Computed values

With HSE06 hybrid DFT, we obtain for the Be–Zr complex (Be_Al–Zr_Al) in AlN (in its lowest form at each charge) (remark: its two charges lie on unlike sites or axes; not checked against measurements) a Fermi level above EV at which the stable charge state changes between +1 and 0, for a hydrostatic volume change of -1.5% of 0.376 eV, a Fermi level above EV at which the stable charge state changes between +1 and 0, for a hydrostatic volume change of +1.5% of 0.504 eV, an ε(+1/0) − E_VBM at -2% biaxial (001) strain of 0.618 eV, an ε(+1/0) − E_VBM at +2% biaxial (001) strain of 0.228 eV, a (+1/0) charge transition level above the VBM at -1% strain under uniaxial stress along [100], most favorable defect orientation of 0.477 eV and a (+1/0) charge transition level above the VBM at +1% strain under uniaxial stress along [100], most favorable defect orientation of 0.402 eV. With HSE06 hybrid DFT, we obtain for the Na–Ti complex (Na_Mg–Ti_Mg) in MgO (in its lowest form at each charge) (remark: the supercell may bias an open shell's anisotropy; not checked against measurements) a Fermi level above EV at which the stable charge state changes between 0 and -1, for a hydrostatic volume change of -1.5% of 5.424 eV, a Fermi level above EV at which the stable charge state changes between 0 and -1, for a hydrostatic volume change of +1.5% of 5.327 eV, an ε(0/-1) − E_VBM at -2% (001) biaxial strain, lowest-energy orientation of 5.402 eV, an ε(0/-1) − E_VBM at +2% (001) biaxial strain, lowest-energy orientation of 5.282 eV, a (0/-1) charge transition level above the VBM at -1% strain under uniaxial stress along [110], most favorable defect orientation of 5.359 eV and a (0/-1) charge transition level above the VBM at +1% strain under uniaxial stress along [110], most favorable defect orientation of 5.312 eV. Calculations on the Mg–Si complex (Mg_Si–Si_C) in 4H-SiC (in its lowest form at each charge) with HSE06 hybrid DFT (remark: not checked against measurements) yield a Fermi level above EV at which the stable charge state changes between +3 and 0, for a hydrostatic volume change of -1.5% of 1.191 eV, a Fermi level above EV at which the stable charge state changes between +3 and 0, for a hydrostatic volume change of +1.5% of 1.085 eV, an ε(+3/0) − E_VBM at +2% biaxial (001) strain of 0.758 eV, a (+3/0) charge transition level above the VBM at -1% strain under uniaxial stress along [100], most favorable defect orientation of 1.161 eV and a (+3/0) charge transition level above the VBM at +1% strain under uniaxial stress along [100], most favorable defect orientation of 1.080 eV. Calculations on Cd on Ga's site next to Mg on Ga's site in wurtzite GaN in P63mc (in its lowest form at each charge) with HSE06 hybrid DFT (remark: not checked against measurements) yield a Fermi level above EV at which the stable charge state changes between 0 and -1, for a hydrostatic volume change of -1.5% of 0.418 eV, a Fermi level above EV at which the stable charge state changes between 0 and -1, for a hydrostatic volume change of +1.5% of 0.418 eV, an ε(0/-1) − E_VBM at -2% biaxial (001) strain of 0.407 eV, an ε(0/-1) − E_VBM at +2% biaxial (001) strain of 0.291 eV, a (0/-1) charge transition level above the VBM at -1% strain under uniaxial stress along [100], most favorable defect orientation of 0.405 eV and a (0/-1) charge transition level above the VBM at +1% strain under uniaxial stress along [100], most favorable defect orientation of 0.416 eV. With HSE06 hybrid DFT, we obtain for the Cl–Ta complex (Cl_O–Ta_Zr) in monoclinic ZrO2 in P2_1/c (in its lowest form at each charge) (remark: the supercell may bias an open shell's anisotropy; not checked against measurements) a Fermi level above EV at which the stable charge state changes between +1 and 0, for a hydrostatic volume change of -1.5% of 4.607 eV, a Fermi level above EV at which the stable charge state changes between +1 and 0, for a hydrostatic volume change of +1.5% of 4.563 eV, an ε(+1/0) − E_VBM at -2% biaxial (001) strain of 4.663 eV, an ε(+1/0) − E_VBM at +2% biaxial (001) strain of 4.527 eV, a CTL (+1/0) referenced to the valence band edge at -1% strain, uniaxial loading along [100] of 4.616 eV and a CTL (+1/0) referenced to the valence band edge at +1% strain, uniaxial loading along [100] of 4.534 eV. With HSE06 hybrid DFT, we obtain for the Au–F complex (Au_Si–F_i) in Si (in its lowest form at each charge) (remark: the spin is unsure) a Fermi level above EV at which the stable charge state changes between +1 and 0, for a hydrostatic volume change of -1.5% of 0.406 eV, a Fermi level above EV at which the stable charge state changes between +1 and 0, for a hydrostatic volume change of +1.5% of 0.385 eV, a (+1/0) charge transition level above the VBM at -1% strain under uniaxial stress along [110], most favorable defect orientation of 0.366 eV and a (+1/0) charge transition level above the VBM at +1% strain under uniaxial stress along [110], most favorable defect orientation of 0.361 eV. Calculations on an Au substitutional on Ga in GaP (in its lowest form at each charge) with HSE06 hybrid DFT (remark: not checked against measurements) yield a Fermi level above EV at which the stable charge state changes between -1 and -2, for a hydrostatic volume change of -1.5% of 1.014 eV, a Fermi level above EV at which the stable charge state changes between -1 and -2, for a hydrostatic volume change of +1.5% of 0.995 eV, an ε(-1/-2) − E_VBM at -2% (001) biaxial strain, lowest-energy orientation of 1.015 eV, an ε(-1/-2) − E_VBM at +2% (001) biaxial strain, lowest-energy orientation of 0.991 eV, a (-1/-2) charge transition level above the VBM at -1% strain under uniaxial stress along [110], most favorable defect orientation of 0.993 eV and a (-1/-2) charge transition level above the VBM at +1% strain under uniaxial stress along [110], most favorable defect orientation of 1.003 eV. Calculations on a Pd substitutional in Ge (in its lowest form at each charge) with HSE06 hybrid DFT (remark: the spin is unsure) yield a Fermi level above EV at which the stable charge state changes between +1 and 0, for a hydrostatic volume change of -1.5% of 0.064 eV, a Fermi level above EV at which the stable charge state changes between +1 and 0, for a hydrostatic volume change of +1.5% of 0.082 eV and a (+1/0) charge transition level above the VBM at +1% strain under uniaxial stress along [110], most favorable defect orientation of 0.028 eV. With HSE06 hybrid DFT, we obtain for the Al–Al complex (Al_Zn–Al_Zn) in ZnTe (in its lowest form at each charge) (remark: the pair may not be bound; not checked against measurements) a Fermi level above EV at which the stable charge state changes between +2 and 0, for a hydrostatic volume change of -1.5% of 1.733 eV, a Fermi level above EV at which the stable charge state changes between +2 and 0, for a hydrostatic volume change of +1.5% of 1.769 eV, an ε(+2/0) − E_VBM at -2% (001) biaxial strain, lowest-energy orientation of 1.647 eV, an ε(+2/0) − E_VBM at +2% (001) biaxial strain, lowest-energy orientation of 1.666 eV, a (+2/0) charge transition level above the VBM at -1% strain under uniaxial stress along [110], most favorable defect orientation of 1.690 eV and a (+2/0) charge transition level above the VBM at +1% strain under uniaxial stress along [110], most favorable defect orientation of 1.722 eV. With HSE06 hybrid DFT, we obtain for Si on In's site next to a vacancy of In in CuAu-I ordered InGaAs2 in P-4m2 (an ordered alloy, in its lowest form at each charge) (remark: not checked against measurements) a Fermi level above EV at which the stable charge state changes between -1 and -2, for a hydrostatic volume change of -1.5% of 0.473 eV, a Fermi level above EV at which the stable charge state changes between -1 and -2, for a hydrostatic volume change of +1.5% of 0.462 eV, an ε(-1/-2) − E_VBM at -2% biaxial (001) strain of 0.498 eV, an ε(-1/-2) − E_VBM at +2% biaxial (001) strain of 0.420 eV, a CTL (-1/-2) from the valence band edge at -1% strain, uniaxial loading along [100] of the tetragonal unit cell, most favourable orientation of 0.477 eV and a CTL (-1/-2) from the valence band edge at +1% strain, uniaxial loading along [100] of the tetragonal unit cell, most favourable orientation of 0.466 eV. Calculations on the Se–vacancy complex (Se_As–V_Ga) in GaAs (in its lowest form at each charge) with HSE06 hybrid DFT yield a Fermi level above EV at which the stable charge state changes between -1 and -2, for a hydrostatic volume change of -1.5% of 0.491 eV, a Fermi level above EV at which the stable charge state changes between -1 and -2, for a hydrostatic volume change of +1.5% of 0.514 eV, an ε(-1/-2) − E_VBM at +2% (001) biaxial strain, lowest-energy orientation of 0.415 eV, a (-1/-2) charge transition level above the VBM at -1% strain under uniaxial stress along [110], most favorable defect orientation of 0.473 eV and a (-1/-2) charge transition level above the VBM at +1% strain under uniaxial stress along [110], most favorable defect orientation of 0.487 eV. Calculations on the F–vacancy complex (F_O–V_O) in quartz-type GeO2 (in its lowest form at each charge) with HSE06 hybrid DFT (remark: its two charges lie on unlike sites or axes; not checked against measurements) yield a Fermi level above EV at which the stable charge state changes between +1 and -1, for a hydrostatic volume change of -1.5% of 4.173 eV, a Fermi level above EV at which the stable charge state changes between +1 and -1, for a hydrostatic volume change of +1.5% of 4.194 eV, an ε(+1/-1) − E_VBM at -2% biaxial (001) strain of 4.166 eV, an ε(+1/-1) − E_VBM at +2% biaxial (001) strain of 4.179 eV, a (+1/-1) charge transition level above the VBM at -1% strain under uniaxial stress along [100], most favorable defect orientation of 4.190 eV and a (+1/-1) charge transition level above the VBM at +1% strain under uniaxial stress along [100], most favorable defect orientation of 4.181 eV.